Calculated properties

compound  system  method  remark  E_seg relative to a substitutional site in bulk Mo (negative if bound) [eV]
Ta at the Σ3 (110) twist grain boundary in bcc Mo  substituting on the most compressed Mo site, one solute atom per 0.84 nm²  r2SCAN meta-GGA  this method missed its lab check  0.09